{"formula": "LiBS₂", "sg": "P3m1", "case": "uniaxial [0001] strain of +1%", "xc": "DFT (LDA)", "mean transverse strain [%]": -0.117}
{"formula": "Ni2Al", "sg": "P-3m1", "case": "+1.5% uniaxial strain along [11-20]", "xc": "DFT (r2SCAN)", "mean transverse strain [%]": -0.682}
{"formula": "Pr₂O₃", "sg": "P3̄m1", "case": "uniaxial [0001] strain of +0.5%", "xc": "DFT-PBEsol", "mean transverse strain [%]": -0.121}
{"formula": "MgInAlO₄", "sg": "R3m", "case": "uniaxial [11̄00] strain of -1%", "xc": "DFT-PBE", "mean transverse strain [%]": 0.326}
{"formula": "Al₃InN₄", "sg": "I4/mmm", "case": "uniaxial [001] strain of -1.2%", "xc": "DFT-PBEsol", "mean transverse strain [%]": 0.373}
{"formula": "La₃Ti₂N₃O₄", "sg": "I4̄m2", "case": "uniaxial [110] strain of +2%", "xc": "DFT-PBE", "mean transverse strain [%]": -0.537}
{"formula": "Mn2Fe5", "sg": "R-3m", "case": "+3% uniaxial strain along [0001]", "xc": "DFT-PBE", "remark": "doubtful", "mean transverse strain [%]": -0.507}
{"formula": "wurtzite ZnO", "case": "uniaxial [11̄00] strain of +1%", "xc": "DFT (LDA)", "mean transverse strain [%]": -0.376}
{"formula": "Bi₂FeNiO₆", "sg": "R3", "case": "uniaxial [0001] strain of +2.25%", "xc": "DFT-PBEsol", "mean transverse strain [%]": -0.509}
{"formula": "HfSnGe₂O₈", "sg": "I4̄", "case": "uniaxial [001] strain of +0.8%", "xc": "DFT-PBEsol", "mean transverse strain [%]": -0.180}
{"formula": "MgCu2-type ZrZn₂", "case": "uniaxial [001] strain of -1%", "xc": "DFT-PBEsol", "remark": "doubtful", "mean transverse strain [%]": 0.289}
{"formula": "TiMoSe4", "sg": "P-6m2", "case": "+0.75% uniaxial strain along [0001]", "xc": "PBE+D3(BJ)", "mean transverse strain [%]": -0.053}
{"formula": "SnPbGe₂", "sg": "R3m", "case": "uniaxial [0001] strain of +1%", "xc": "DFT-PBE", "mean transverse strain [%]": -0.212}
{"formula": "In₈PAs₇", "sg": "R3", "case": "uniaxial [11̄00] strain of -0.75%", "xc": "DFT-PBE", "mean transverse strain [%]": 0.217}
{"formula": "In2Ga5AlP8", "sg": "P3m1", "case": "+3% uniaxial strain along [1-100]", "xc": "DFT-PBEsol", "mean transverse strain [%]": -0.670}
{"formula": "Li₅NCl₂", "sg": "R3̄m", "case": "uniaxial [11̄00] strain of +0.75%", "xc": "DFT (r2SCAN)", "mean transverse strain [%]": -0.152}
{"formula": "WMoSTe₃", "sg": "P3m1", "case": "uniaxial [11̄00] strain of +1%", "xc": "rVV10", "mean transverse strain [%]": -0.193}
{"formula": "WMoS₂Te₂", "sg": "P6̄m2", "case": "uniaxial [0001] strain of +1%", "xc": "PBE+D3(BJ)", "mean transverse strain [%]": -0.049}
{"formula": "Bi₂GaInS₆", "sg": "P6̄m2", "case": "uniaxial [0001] strain of -3%", "xc": "DFT-PBEsol", "mean transverse strain [%]": 1.219}
{"formula": "tetragonal BaNi₂As₂", "sg": "I4/mmm", "case": "uniaxial [001] strain of +2%", "xc": "DFT-PBE", "mean transverse strain [%]": -0.719}
{"formula": "Rh₆B₂Sn₅", "sg": "P6̄2m", "case": "uniaxial [112̄0] strain of -0.8%", "xc": "DFT-PBEsol", "mean transverse strain [%]": 0.228}
{"formula": "Cu₂InAlO₄", "sg": "R3̄m", "case": "uniaxial [0001] strain of +1%", "xc": "DFT-PBEsol", "remark": "doubtful", "mean transverse strain [%]": -0.393}
{"formula": "AlB₅N₆", "sg": "P3m1", "case": "uniaxial [11̄00] strain of +1%", "xc": "DFT-PBE", "mean transverse strain [%]": -0.122}
{"formula": "Mg₂SSe", "sg": "P4̄m2", "case": "uniaxial [110] strain of -0.5%", "xc": "DFT-PBEsol", "mean transverse strain [%]": 0.211}
{"formula": "RbZn₄As₃", "sg": "P4/mmm", "case": "uniaxial [110] strain of +0.8%", "xc": "DFT-PBEsol", "mean transverse strain [%]": -0.295}
{"formula": "CuAlTe₂", "sg": "I4̄2d", "case": "uniaxial [110] strain of +1.2%", "xc": "DFT-PBE", "mean transverse strain [%]": -0.339}
{"formula": "GaAlN₂", "sg": "P3m1", "case": "uniaxial [0001] strain of +1%", "xc": "DFT-PBEsol", "mean transverse strain [%]": -0.192}
{"formula": "K2NiF4-type Sr₂MnO₄", "case": "uniaxial [110] strain of +1%", "xc": "DFT (r2SCAN)", "mean transverse strain [%]": -0.216}
{"formula": "GaAlO₃", "sg": "R3c", "case": "uniaxial [11̄00] strain of -0.5%", "xc": "DFT-PBEsol", "mean transverse strain [%]": 0.140}
{"formula": "AlCu", "sg": "P-6m2", "case": "-1% uniaxial strain along [1-100]", "xc": "DFT-PBE", "mean transverse strain [%]": 0.320}
{"formula": "HfZr3WC5", "sg": "R3m", "case": "+3% uniaxial strain along [11-20]", "xc": "DFT-PBEsol", "mean transverse strain [%]": -0.650}
{"formula": "SnSi2Ge3", "sg": "P3m1", "case": "+1% uniaxial strain along [0001]", "xc": "DFT-PBEsol", "mean transverse strain [%]": -0.193}